Computed values

Q: What does PBEsol ΔSCF on r²SCAN+rVV10 geometries give for a surface Mo atom (bonded to 2 O and 10 Mo, and to C of the adsorbate; 0.9 Å below the adsorbate-free surface's top heavy atom) beside intact adsorbed hexafluoroacetylacetone (enol) on Mo(110), with half a layer of O in threefold hollows (2×1) (coverage 0.89 per nm²) (remark: its lab check passed, but had no case like this; at best metastable, as a reacted form is lower)?
A: The molybdenum 3d5/2 electron binding energy below the Fermi level after calibration against a single experimental peak is 228.25 eV and the XPS chemical shift of Mo 3d5/2 from the substrate component is 0.35 eV.